{"compound": "Ti2Ir2SiGe", "space_group": "P-6m2, hexagonal", "method": "HSE06", "remark": "doubtful: the cell and its end members may not have kept one structure", "formation energy referenced to the P-6m2 phases of TiIrGe and TiIrSi [meV/atom]": 5.939}